[HSE06 on r2SCAN geometries] amorphous indium gallium zinc oxide with an atomic ratio of In:Ga:Zn = 4:1:1, O atom (bonded to 3 In and 1 Ga; 3.85 Å from the defect) at interstitial H (charge -1; as a hydroxyl; nearest metals Zn at 2.3 Å, Ga at 2.5 Å, In at 2.5 Å, Zn at 2.7 Å and Ga at 2.8 Å) (remark: such values missed their lab check; a learned potential made the glass; it may ionize in a larger cell; metals trap two of the electrons, and in HSE06 such forms are almost never as stable as charge +1): ¹⁷O QCC (C_Q) = 1.98 MHz
[DFT (PBEsol)] wurtzite AlN with 4.17% In on the cation sublattice, stress-free, Al46In2N48 SQS supercell, one configuration: open-circuit longitudinal sound velocity along the c axis = 10.40 km/s
[scalar-relativistic CCSD(T)] He + Cs system (two neutral atoms in free space), lowest-energy electronic solution found, vs. two non-interacting atoms (remark: not checked against measurements): interatomic potential energy U(r) at r = 0.125 Å = 5093.9 eV, interatomic potential energy U(r) at r = 0.2 Å = 2233.3 eV, interatomic potential energy U(r) at r = 0.25 Å = 1430.5 eV, interatomic potential energy U(r) at r = 0.3 Å = 957.3 eV, interatomic potential energy U(r) at r = 0.35 Å = 669.1 eV, interatomic potential energy U(r) at r = 0.4 Å = 487.4 eV
[r2SCAN+rVV10] amorphous SiO2 with 4.1 Si-CH3 per nm², band of the antisymmetric deformation of CH3 bonded to Si (12 modes per cell), A_cell = 1.5 nm² (remark: such values missed their lab check in r2SCAN+rVV10; one small patch, and a learned potential made the glass): lowest harmonic frequency in the band = 1422 cm^-1, ν̃_harm of the band's highest-wavenumber component = 1490 cm^-1
[hybrid DFT (HSE06)] hexagonal NiZr2As2 (P6_3/mmc, hexagonal), geometry optimized at the r²SCAN level: Fermi velocity averaged over the Fermi surface = 6.13 ×10⁵ m/s
[RPBE//r2SCAN+rVV10] H-precovered Si(001)-(2×1), reaction site excepted, with one Ga atom in the subsurface directly under the site, reaction Ge2H6(g) → GeH3* + GeH3* (dissociative adsorption) at the two atoms of one dimer (bare Si and bare Si), lateral cell area of 2.36 nm² (remark: not checked against measurements): energy of adsorption before reaction, with negative values for bound states = 0.15 eV, product energy referenced to the separated reactants, at the energetically preferred site found = -1.27 eV
[r2SCAN+rVV10] CO2/porous h-BN (one molecule, free-standing monolayer, one six-atom ring removed, one H on each of the 6 pore-edge atoms), at its physisorption site (remark: the molecule can also react with the sheet): shortest C(molecule)–B(sheet) distance = 3.37 Å, shortest C(molecule)–N(sheet) distance = 3.27 Å, longest C-O bond length in the molecule = 1.170 Å, maximum atomic displacement in the sheet = 0.44 Å, total spin magnetic moment = 0.00 μB
[RPBE//r2SCAN+rVV10] bare Ru(0001) slab, inhibitor layer of 1,2,4-triazole (bound by triazole → C2H3N3*), slab cell with a surface area of 1.57 nm² (remark: r2SCAN+rVV10 missed its lab check on layers' densities and losses): areal density at saturation (limit: no sites left, or further molecules bound more than 1.6 eV less strongly than the first) = 4.4 molecules per nm²
[DFT (LDA)] perovskite-phase SrTiO3 with La occupying 1 of the Sr sites and Ga occupying 1 of the Ti sites in 8 formula units, single quasirandom supercell with P1 symmetry at zero stress, pseudocubic axes a, b, c from shortest to longest (remark: not checked against measurements): cell length a = 3.839 Å, cell length b = 3.842 Å, c-axis lattice constant = 3.875 Å, formula unit volume V_fu = 57.16 Å³, average bond angle at the anions bridging octahedra = 169.1 °, largest departure of a unit-cell angle from 90° = 0.2 °
[scalar-relativistic r2SCAN] Ti + Pd system (two neutral atoms in free space), lowest-energy state found, ratio of the interatomic potential to the unscreened nuclear repulsion (remark: not checked against measurements): screening function at r = 0.6 Å = 0.0400, screening function at r = 0.7 Å = 0.0261, screening function at r = 0.8 Å = 0.0170
[PBEsol + Landauer transport] Σ37 (610)[001] symmetric tilt grain boundary in fcc Cu (remark: the same calculation in r2SCAN missed its lab check): Sharvin-corrected specific resistance = 0.0928 fΩ m², electron reflection coefficient R (mean) = 9.48 %, Landauer conductance divided by cross-sectional area = 1.021 ×10¹⁵ S/m²
[PBE0-D3(BJ)//ωB97X-D3(BJ)] gas-phase dissociation ZnMeEt → ZnEt + CH3 (remark: not checked against measurements): 0 K bond dissociation energy = 2.97 eV
[hybrid DFT (HSE06)] cubic MgO (Fm-3m, cubic), complex of a magnesium vacancy and interstitial hydrogen, charge 0, spin 1/2, about C4v symmetry, nucleus: O with 5 Mg at 2.14 to 2.23 Å, with the most spin (remark: HSE06, which gave the structure, may spread the hole too far): ¹⁷O A-tensor eigenvalue of smallest magnitude = 69.4 MHz, ¹⁷O principal hyperfine coupling constant (middle by magnitude) = 69.4 MHz, largest-magnitude principal value of the ¹⁷O hyperfine tensor = -277 MHz, core-polarisation term of the isotropic ¹⁷O HFCC = 96.9 MHz
[r2SCAN on r2SCAN+rVV10 geometries] Si(100)-(2×1), with one H on each dimer atom, O atom (in C5H9O2; bonded to H and C; donating an H bond to O) of reacted acetylacetone (enol) (turned into C5H9O2 (with H from the slab, on Si)), coverage 0.85 per nm² (remark: other products may be lower): Bader charge on O in the ground state = -1.25 e, final-state partial charge on O from Bader analysis, including the charge of the core hole = -0.74 e, number of electrons gained by the adsorbate on core-hole formation from Bader analysis, which overestimates the charge transfer = 0.12
[DFT (r2SCAN)] amorphous Ga-Zn oxide (Ga:Zn = 1:2), O atom (bonded to 1 Ga and 3 Zn; 3.90 Å from the defect) at interstitial H (charge -1; as H on metal; nearest metals Zn at 1.6 Å, Zn at 1.8 Å, Ga at 2.8 Å, Ga at 2.9 Å and Ga at 3.1 Å) (remark: such values missed their lab check; a learned potential made the glass; usually not the lowest form at this charge): ¹⁷O QCC (C_Q) = -2.61 MHz, quadrupole asymmetry parameter η = 0.63
[harmonic transition-state theory on rev-vdW-DF2] reaction Ti(CH3)Cl3* + H* → Ti(CH3)Cl2* + HCl* on Al-terminated γ-TiAl(110) (remark: this method missed its lab check on barriers): log10(k_f/s⁻¹) at 200 °C, per site at unit coverages = -8.5, log10(k_f/s⁻¹) at 300 °C, per site at unit coverages = -4.5, log10(k_f/s⁻¹) at 400 °C, per site at unit coverages = -1.7, log10(k_rev/s⁻¹) at 300 °C, per site at unit coverages = 11.9
[HSE06-D3(BJ)//r2SCAN+rVV10] hydroxylated α-Al2O3 substrate, (0001) face, bridging OH site density 15.3 nm⁻², reaction O-H* + Si2Cl6 → O-Si(SiCl3)Cl2* + HCl (first ligand exchange; SiCl3 = trichlorosilyl), lateral cell area of 1.37 nm² (remark: not checked against measurements): overall reaction energy at the best site found, separated reactants to separated products = -1.25 eV
[PBE0-D3(BJ)//ωB97X-D3(BJ)] gas-phase dissociative ionization e⁻ + Hf(NH2)2(NMe2) → Hf(NH2)(NMe2)⁺ + NH2 + 2 e⁻ (remark: not checked against measurements): thermochemical threshold at 0 K = 10.22 eV
[r2SCAN+rVV10] Al3O3N with an amorphous structure, reaction Al-N + H2O → Al-OH + H-N of one molecule with one Al-N bond, at one 1.87 Å Al–N bond selected for a low transition-state energy, attacked Al coordinated by 2 O and 2 N, leaving N by 4 Al at 82°, 110° and 156° to that bond (remark: not checked against measurements; a learned potential made the glass; other bonds change too; the search is unsure in glasses with a metal): insertion energy of the intact molecule from the gas phase to a site beside the bond in the empty glass = -0.19 eV
[PBE0-D3(BJ)//ωB97X-D3(BJ)] gas-phase dissociative electron attachment e⁻ + SnCl2(NMe2)2 → SnCl(NMe2)2 + Cl⁻ (remark: not checked against measurements): thermochemical threshold at 0 K = 0.03 eV
[HSE06 on r2SCAN geometries] amorphous indium gallium oxide with an atomic In:Ga ratio of 3:1, O atom (bonded to 4 In; to 3 In without the defect; 2.98 Å from the defect) at interstitial H (charge -1; as H on metal; nearest metals In at 1.8 Å, In at 1.9 Å, Ga at 3.1 Å, In at 3.2 Å and In at 3.4 Å) (remark: such values missed their lab check; a learned potential made the glass; usually not the lowest form at this charge; includes a lasting rearrangement of the glass): ¹⁷O QCC (C_Q) = 4.24 MHz
[r2SCAN-D4/SMD//B3LYP-D4] Si–N bond cleavage by aqueous HF2⁻ in the silicon nitride cluster model Si(OH)3-NHSiF3, associative pathway, 3 additional explicit waters, etchant concentration 1 mol/L (remark: this method missed its lab check): Gibbs free energy of the reactant complex relative to the separated reactants at 25 °C = -3.9 kJ mol⁻¹, Gibbs energy of activation for TS1 measured from the separated reactants (Si-F formation and H transfer, 25 °C) = 68.5 kJ mol⁻¹, relative Gibbs energy of intermediate 1 (adduct, 25 °C, separated reactants = 0) = 4.1 kJ mol⁻¹, G_rel of the 2nd TS (2 H transfers, T = 25 °C, zero at isolated reactants) = 11.8 kJ mol⁻¹, Gibbs free energy of the second intermediate (adduct) relative to the separated reactants at 25 °C = 3.2 kJ mol⁻¹, ΔG(TS3, 2 H transfers) vs. separated reactants at 25 °C = 31.4 kJ mol⁻¹
[DFT (r2SCAN)] polar orthorhombic (Pca21) Hf0.5Zr0.5O2 with Sc on 6.25% of the cation sites and compensating vacancies on 1.56% of the O sites, (001) film at +3% biaxial strain, one quasi-random Hf15Zr15Sc2O63 cell, single domain, axis 1 the long one and 3 along the polarization as counted from fluorite (remark: not checked against measurements): effective d33 of a film clamped by its substrate, along the film normal = -7.35 pm/V
[PBE0-D3(BJ)] gas-phase reaction SiMe3(tBu) → SiHMe3 + Me2C=CH2 (remark: not checked against measurements): one-step activation enthalpy at 298 K = 365.4 kJ mol⁻¹, ΔS^‡ for one step at 298 K, 1 bar = 9 J/(mol K)
[non-spin-polarized r2SCAN+rVV10//rev-vdW-DF2 in VASP] the reaction NH3* → NH2* + H* on W(110) (remark: the same calculation in rev-vdW-DF2 missed its lab check; these minima needn't be the lowest): forward activation energy from the local minimum immediately preceding the transition state = 0.846 eV, reverse activation barrier from the local minimum immediately after the transition state = 1.835 eV
[transition-state theory on HSE06-D3(BJ)//r2SCAN+rVV10] hydroxylated monoclinic ZrO2 (-111) surface with a bridging OH density of 4.5 nm⁻², reaction O-H* + Hf(NMe2)4 → O-Hf(NMe2)3* + HNMe2 (Hf(NMe2)4 = tetrakis(dimethylamido)hafnium) at a full inhibitor layer of ethanol (bound by EtOH + OH* → C2H5O* + H2O; 4.5 per nm²), less one molecule per cell,, 1.33 nm² supercell, gas pressure 10 Pa (remark: not checked against measurements; with estimated vibrations): Arrhenius activation energy at 250 °C, relative to the adsorbed state = 0.12 eV, log10[k(250 °C)/s⁻¹] for the adsorbed precursor state reacting = 12.0, log10 k_r (reverse reaction, k_r in s⁻¹) at 250 °C = 7.1, log10 of the fraction of impinging molecules that react at 250 °C = 0.0
[rev-vdW-DF2] NH2_ads on molybdenum (321) (remark: this method missed its lab check): formation energy w.r.t. NH3(g) + H2(g) = -1.72 eV
[DFT (r2SCAN)] wurtzite ZnO, complex of lithium incorporated on the zinc sublattice and nitrogen incorporated on the oxygen sublattice, charge -1, C3v symmetry, local vibrational mode: the 2nd highest of 4, 2-fold degenerate, in a phonon gap (remark: its lab check passed, but had no case like this): wave number within the harmonic approximation = 339 cm^-1, harmonic LVM frequency (defect nitrogen as ¹⁵N instead of ¹⁴N) = 339 cm^-1, ω_harm (⁶Li substituted for ⁷Li at the defect Li) = 343 cm^-1
[RPBE//rev-vdW-DF2] reaction Rh(cod)(Cp)* → Rh(Cp)* + cod* on Rh(111), cod: 1,5-cyclooctadiene (remark: this method puts whole depositions too far uphill): Δ_rE for separately adsorbed species = -0.45 eV
[DFT (r2SCAN)] diamond-cubic Ge (Fd-3m), N on Ge's site next to N on Ge's site, at the measured lattice, charge 0, atom: N with 3 Ge at 1.94 Å, part of the defect: ground-state Bader charge of N = -1.38 e
[DFT (r2SCAN)] one added water molecule (whole or as two hydroxyls) in amorphous In-Zn oxide (In:Zn = 1:2), at a site beside a void where it rests at charge 0 as two hydroxyls, with O bonded to In at 2.12 Å, In at 2.20 Å, and O bonded to Zn at 1.99 Å, In at 2.25 Å, In at 2.33 Å (remark: a learned potential made the glass; not checked against measurements, and a related check on crystals missed; one site in one model): energy of two hydroxyls relative to the intact molecule = -0.21 eV
[PW6B95-D3(BJ)//ωB97X-D3(BJ)] entrance-channel complex of the gas-phase TaF5 + SiCl3 → TaF4 + SiCl3F abstraction, doublet state (remark: not checked against measurements; strong spin-orbit coupling is left out): H − H(separated reactants) at 298 K = -24.4 kJ mol⁻¹